At the harmonic transition-state theory on RPBE//rev-vdW-DF2 level, Cl elimination from adsorbed Si₂Cl₆ to adsorbed SiCl₂SiCl₃ on Si-terminated PtSi(011) (lattice axes b < a < c) carrying 5.1 F/nm² (1.58 nm² cell) (remark: the layer rearranges into a higher form than its reference, and a lower one may exist; may be too fast, as any rise to the separated fragments isn't counted) shows a decadic logarithm of the reactive sticking coefficient at 300 °C in the absence of blocking by the layer of -41.5. At the LAK on r²SCAN geometries level, an O atom (bonded to 1 Ga and 2 Zn; to 1 Ga and 3 Zn without the defect; 2.65 Å from the defect) at an O vacancy with one H 3.8 Å away (charge -1; as H on metal; the missing O was bonded to 1 In, 1 Ga and 2 Zn; the metals nearest to the vacant site are Zn at 1.6 Å, In at 1.6 Å, Zn at 2.1 Å, Zn at 2.4 Å and Ga at 2.9 Å) in amorphous In-Ga-Zn-O (In:Ga:Zn = 1:1:4) (remark: such values missed their lab check; a learned potential made the glass; it may ionize in a larger cell; metals trap two of the electrons, and in HSE06 such forms are almost never as stable as charge +1) shows a ¹⁷O quadrupole coupling constant (C_Q) of -2.71 MHz. According to r2SCAN, V substituting for Si at an a-type threading edge dislocation (TED) in SiC (space group No. 186) (4H polytype, Burgers vector 1/3⟨11-20⟩, line along [0001], glide plane (1-100), lowest core structure found, one defect per 10.1 Å of line) (remark: not checked against measurements; an electronic state is unsure) has a Fermi level above the bulk VBM at which the defect at the core changes between charge states +1 and 0 of 0.77 eV, a Fermi level above the bulk VBM at which the defect at the core changes between charge states 0 and -1 of 1.23 eV, a Fermi level above the bulk VBM at which the defect in the bulk changes between charge states +1 and 0 of 0.98 eV and a Fermi level above the bulk VBM at which the defect in the bulk changes between charge states 0 and -1 of 1.75 eV. According to PBEsol, Os (space group P63/mmc) (in shear on (0001) along [1-100], other stresses relaxed) has a true shear stress at a shear strain of 14% of 23.9 GPa. At the LAK on r²SCAN geometries level, an O atom (bonded to 1 In and 2 Ga; 3.57 Å from the defect) at interstitial H (charge +1; as a hydroxyl; nearest metals Ga at 2.4 Å, Ga at 2.5 Å, In at 2.5 Å, Ga at 2.6 Å and In at 2.8 Å) in a-InGaO (In:Ga = 1:2) (remark: such values missed their lab check; a learned potential made the glass) shows a ¹⁷O quadrupole coupling constant (C_Q) of 5.21 MHz. At the PBEsol on HSE06 geometries level, Mg on Al's site next to Zn on Al's site in alpha-Al2O3 (space group R-3c) (charge +1, spin 3/2, about C1 symmetry, nucleus: Al with 6 O at 1.83 to 1.99 Å, 6.6 Å from the atom with the most spin) shows an aluminum-27 nuclear quadrupole coupling eQV_zz/h of -2.58 MHz and an atomic spin population (Voronoi partitioning) of -0.004 electrons. At the rev-vdW-DF2//r²SCAN+rVV10 level, the reaction Ga(C2H5)2* → GaH(C2H5)* + C2H4(g) (β-hydride elimination; the group's β H atom goes to the Ga atom that bore the alkyl) at the two atoms of one dimer (Ge-Ga(C2H5)2 and Ge-H) on otherwise H-covered Si(001)-2×1, with its top layer of Ge (2.36 nm² cell) (remark: not checked against measurements) shows a reaction energy ΔE with the products at infinite separation of 1.35 eV, a surface reaction energy before desorption of the gaseous product of 0.83 eV and a desorption energy of the gas-phase product of 0.52 eV. At the HSE06 level, K at the Hf position (KHf) in 1T-HfS₂ shows a transition level (1−/1+) above Ev of 0.74 eV and a transition level (1−/1+) below Ec of 1.13 eV. According to HSE06, O vacancy in amorphous In–Si–Zn–O with a cation ratio In:Si:Zn of 3:1:2 (remark: a learned potential made the glass; not checked against measurements) has a σ over sites of the lowest single-hop barrier for vacancy migration, charge +2 of 0.37 eV. According to rev-vdW-DF2, NH₂ on the Al-terminated (100) surface of NiAl has a minimum bond length from adsorbed-species nitrogen to surface aluminum of 2.00 Å and a d(N–H) in the adsorbate of 1.03 Å. At the HSE06 level, Cr at the Zn position (CrZn) in ordered Mg₀.₅Zn₀.₅O (space group No. 26) (an ordered alloy) (remark: less sure for a partly filled d or f shell; the host's gap may be too narrow; this method missed its lab check) shows a double donor level (1+/2+) above Ev of 1.68 eV, a double donor level (1+/2+) below Ec of 2.19 eV, a donor level (0/1+) above Ev of 3.32 eV and a donor level (0/1+) below Ec of 0.55 eV. According to r²SCAN ΔSCF, an In atom (with a share of the trapped electrons; neighbours O at 2.13, 2.20 and 2.30 Å; nearest metal In at 2.93 Å; 3.19 Å from the defect) at interstitial H (charge -1; as a hydroxyl; nearest metals Ga at 2.6 Å, Ga at 2.7 Å, In at 2.7 Å, In at 2.8 Å and In at 3.2 Å) in amorphous In-Ga-Zn-O (In:Ga:Zn = 3:1:1) (remark: not checked against measurements; a learned potential made the glass; metals trap two of the electrons, and in HSE06 such forms are almost never as stable as charge +1; without the cell's charged background, about 0.2 eV higher per unit of positive charge) has an In 3d core-level shift (CLS) from the mean In binding energy in the pristine film of -0.11 eV. At the r²SCAN-D4//ωB97X-D3(BJ) level, the gas-phase ligand exchange SiH2Br2 + SiH4 → SiH3Br + SiH3Br (remark: not checked against measurements) shows a 298 K activation enthalpy for the singlet channel measured from the separated-reactant asymptote of 159.4 kJ/mol. At the harmonic transition-state theory on rev-vdW-DF2 level, the reaction Rh(C2H4)2(acac)* → Rh(C2H4)2* + acac* on Rh(111) precovered with 11.4 Al per nm² (1.57 nm² cell, acac: acetylacetonate) (remark: this method missed its lab check on clean surfaces' barriers; the layer has a lower arrangement that the search missed; the surface itself rearranges; the search may have missed a lower arrangement of the layer; may be too fast, as any rise to the separated fragments isn't counted) shows a log10 of the fraction of gas-phase collisions with the surface that lead to reaction at 300 °C of 0.0. At the RPBE level, the vacancy-N pair (VSe–NSe) in 2H-WSe₂ (2H polytype, at the measured lattice, charge 0, C1 but nearly C3v symmetry, local vibrational mode: the 3rd highest of 3) shows a harm. freq. of 458 cm-1. At the transition-state theory on rev-vdW-DF2//r²SCAN+rVV10 level, the reaction O-InEt2* + H2O → O-InEt(OH)* + C2H6 (co-reactant's ligand exchange; following O-H* + InEt3 → O-InEt2* + C2H6; the grafted In is bonded to two O of the surface) on amorphous InGaZnO4 with 6.9 OH per nm² (1.16 nm² cell) (remark: r2SCAN+rVV10 missed its lab check on barriers; one patch of a glass that a learned potential made; other bonds change too; the barrier may be largely the molecule's release from another site) shows a log10(k/s⁻¹) from the adsorbed state at 300 °C of 1.4 and a log10(k/s⁻¹) from the adsorbed state at 400 °C of 3.0.